DFT results

r²SCAN gives vanadium monoselenide [P63/mmc] (-1% uniaxial deformation along [0001]) (remark: not the ground state) a lowest Γ-point phonon frequency excluding acoustic modes (imaginary reported as negative) of 150.6 cm-1. LDA gives PbTe2 [I4/mcm] a lowest Γ-point phonon frequency excluding acoustic modes (imaginary reported as negative) of -27.41 cm-1. Stillinger-Weber (force field) predicts that ordered ZnS0.8Te0.2 [I-4] has a lowest Γ-point phonon frequency excluding acoustic modes (imaginary reported as negative) of 112.9 cm-1. GGA-PBEsol gives ordered Sn0.5Ge0.5Se0.5Te0.5 [R3m] a lowest Γ-point phonon frequency excluding acoustic modes (imaginary reported as negative) of 71.58 cm-1. PET-OMat-S (machine-learned potential) gives ordered Sn0.8Ge0.2Te [I4] (sheared by +1.12% between the [100] and [001] axes) a lowest Γ-point phonon frequency excluding acoustic modes (imaginary reported as negative) of 37.25 cm-1. GGA-PBEsol predicts that Zn6S5Se [P31m] has a lowest Γ-point phonon frequency excluding acoustic modes (imaginary reported as negative) of 65.37 cm-1, an average lattice thermal conductivity at 300 K of 22.84 W m⁻¹ K⁻¹, a κL perpendicular to c at 300 K of 22.92 W m⁻¹ K⁻¹, a κph ∥ c at 300 K of 22.66 W m⁻¹ K⁻¹ and a direction-averaged lattice contribution to the thermal conductivity at 300 K with every element isotopically pure of 24.48 W m⁻¹ K⁻¹. GGA-PBEsol gives FeInAl2 [I4/mmm] a lowest Γ-point phonon frequency excluding acoustic modes (imaginary reported as negative) of 75.34 cm-1. GGA-PBEsol predicts that PtNiCu2 [P4/mmm] has a lowest Γ-point phonon frequency excluding acoustic modes (imaginary reported as negative) of 141.5 cm-1, a phonon contribution to the basal-plane electrical resistivity at 300 K of 6.379 micro-ohm cm, a ρph(300 K) along c of 7.183 micro-ohm cm, an electron-phonon interaction constant lambda of 0.217 and an electronic MFP λe (T = 300 K) of 12.82 nm. PET-MAD-S 1.6 (machine-learned potential) predicts that ordered Mo0.5W0.5O3 [P4/n] has a lowest Γ-point phonon frequency excluding acoustic modes (imaginary reported as negative) of -142.0 cm-1. SevenNet-l3i5 (machine-learned potential) predicts that Rh3Cd2Sb [P-3m1] has a lowest Γ-point phonon frequency excluding acoustic modes (imaginary reported as negative) of 56.20 cm-1. Stillinger-Weber (force field) predicts that ordered CdS0.6Se0.2Te0.2 [R3m] has a lowest Γ-point phonon frequency excluding acoustic modes (imaginary reported as negative) of 41.82 cm-1. GGA-PBEsol predicts that rhombohedral potassium niobate [R3m] has a lowest Γ-point phonon frequency excluding acoustic modes (imaginary reported as negative) of 176.7 cm-1, a mean high-frequency relative permittivity of 5.521, a directionally averaged long-wavelength refractive index of 2.350 and a refractive index difference ne − no of -0.091. Experiment gives KNbO3 (Amm2) an electronic permittivity of 4.5 (single crystal, at 1060 nm, square of refractive index at 1.06 um) and a refractive index of 2.3. Experiment gives KNbO3 (orthorhombic, Amm2) a size of the birefringence of 0.1789 (single crystal, at 532 nm). SevenNet-0 (machine-learned potential) gives Sc2ZrPdPt2 [C2/c] ((001) in-plane biaxial strain of +1%) a lowest Γ-point phonon frequency excluding acoustic modes (imaginary reported as negative) of -45.33 cm-1. MACE-MPA-0 (machine-learned potential) gives MoMn2Al [Fm-3m] (-1.5% biaxial strain in the (001) plane) a lowest Γ-point phonon frequency excluding acoustic modes (imaginary reported as negative) of 197.8 cm-1. r²SCAN gives V2TiSiC4 [P3m1] (on the lattice of Ta2TiSiC4) a lowest Γ-point phonon frequency excluding acoustic modes (imaginary reported as negative) of 108.1 cm-1. rVV10 gives Mo3SSe5 [P3m1] a lowest Γ-point phonon frequency excluding acoustic modes (imaginary reported as negative) of 18.34 cm-1. GGA-PBEsol predicts that IrAg2Cu3 [P2/m] has a lowest Γ-point phonon frequency excluding acoustic modes (imaginary reported as negative) of 59.15 cm-1. GGA-PBEsol predicts that Zr3Ti3Ge2Si [P-62m] has a lowest Γ-point phonon frequency excluding acoustic modes (imaginary reported as negative) of 142.8 cm-1, a phonon contribution to the basal-plane electrical resistivity at 300 K of 79.38 micro-ohm cm, a ρph(300 K) along c of 22.12 micro-ohm cm, an electron-phonon interaction constant lambda of 0.246 and an electronic MFP λe (T = 300 K) of 5.913 nm. GGA-PBEsol gives WRh4 [I4/mmm] a lowest Γ-point phonon frequency excluding acoustic modes (imaginary reported as negative) of 98.89 cm-1. MACE-MPA-0 (machine-learned potential) gives Zr2Al [I4/mcm] a lowest Γ-point phonon frequency excluding acoustic modes (imaginary reported as negative) of 48.40 cm-1. GGA-PBEsol gives KRbLiVTe4 [I-4] a lowest Γ-point phonon frequency excluding acoustic modes (imaginary reported as negative) of 14.44 cm-1. PET-MAD-S 1.6 (machine-learned potential) predicts that famatinite Cu3SbS4 ((100) in-plane biaxial strain of +2.4%) has a lowest Γ-point phonon frequency excluding acoustic modes (imaginary reported as negative) of 74.24 cm-1. HSE06 gives MgYZn2In [I-4m2] a lowest Γ-point phonon frequency excluding acoustic modes (imaginary reported as negative) of 92.73 cm-1. r²SCAN predicts that AuNiO2 [P63/mmc] (on the lattice of AuRhO2) has a lowest Γ-point phonon frequency excluding acoustic modes (imaginary reported as negative) of 51.19 cm-1.